DFT results

compound & case & method & remark & result \\
\hline
Mo (110), bare & HCOOH adsorbed, at a gas pressure of 10 Pa, in a 1.12 nm² simulation cell & transition-state theory on r2SCAN+rVV10 & - & lg θ$_{eq}$ for molecular adsorption at 250 °C, with no reactions considered 0.0 \\
H-capped silicon (100)-(2×1) surface, one H on each atom of the dimers & bis(2,4-dimethylpentadienyl)ruthenium adsorbed, at a gas pressure of 10 Pa, in a 1.18 nm² simulation cell & transition-state theory on ωB97M-V//r2SCAN+rVV10 & not checked against measurements; crowded by its periodic images & lg θ$_{eq}$ for molecular adsorption at 250 °C, with no reactions considered -7.3 \\
hydroxylated m-ZrO$_2$(-111) slab carrying 4.5 bridging OH per nm² & butanal adsorbed, at a gas pressure of 10 Pa, in a 1.33 nm² simulation cell & transition-state theory on optB88-vdW//r2SCAN+rVV10 & not checked against measurements; includes a rearrangement of the surface & lg θ$_{eq}$ for molecular adsorption at 250 °C, with no reactions considered -2.9 \\
a-SiO$_2$ (4.1 OH/nm²) & dimethylbis(methylcyclopentadienyl)hafnium adsorbed on a full inhibitor layer of acetic acid (bound by AcOH + OH* → C2H3O2* + H2O; 3.4 per nm²), at a gas pressure of 10 Pa, in a 1.45 nm² simulation cell & transition-state theory on optB88-vdW//r2SCAN+rVV10 & not checked against measurements; one patch of a glass that a learned potential made; the slab has a lower form; with estimated vibrations & lg θ$_{eq}$ for molecular adsorption at 250 °C, with no reactions considered -4.5 \\
bare W(110) & MoCl5 adsorbed on a full inhibitor layer of ethanol (bound by EtOH → C2H5O* + ½ H2; 6.7 per nm²), 1.48 nm² cell, gas at 10 Pa & transition-state theory on rev-vdW-DF2//r2SCAN+rVV10 & not checked against measurements; each molecule is taken to wait as the bound ion; the adsorbed precursor is ionized, so this holds only at about one per cell; with estimated vibrations & lg θ$_{eq}$ for molecular adsorption at 400 °C, with no reactions considered -1.2 \\
Ru (0001), bare & (2,4-dimethylpentadienyl)(ethylcyclopentadienyl)ruthenium adsorbed on a full inhibitor layer of (dimethylamino)trimethylsilane (bound by SiMe3(NMe2) → SiC5H14N* + ½ H2; 1.9 per nm²), at a gas pressure of 10 Pa, in a 1.57 nm² simulation cell & transition-state theory on rev-vdW-DF2//r2SCAN+rVV10 & not checked against measurements; with estimated vibrations & lg θ$_{eq}$ for molecular adsorption at 250 °C, with no reactions considered -10.0 \\
bare TiN(100) surface & pyrrole adsorbed, at a gas pressure of 10 Pa, in a 1.16 nm² simulation cell & transition-state theory on r2SCAN+rVV10 & not checked against measurements & lg θ$_{eq}$ for molecular adsorption at 250 °C, with no reactions considered -5.0 \\
a-Ta$_2$O$_5$ (4.7 OH/nm²) & MoCl5 adsorbed on a full inhibitor layer of acetylacetone (enol) (bound by Hacac + OH* → C5H7O2* + H2O; 3.1 per nm²), at a gas pressure of 10 Pa, in a 1.27 nm² simulation cell & transition-state theory on HSE06-D3(BJ)//r2SCAN+rVV10 & not checked against measurements; one patch of a glass that a learned potential made; the slab has a lower form; with estimated vibrations & lg θ$_{eq}$ for molecular adsorption at 400 °C, with no reactions considered -5.7 \\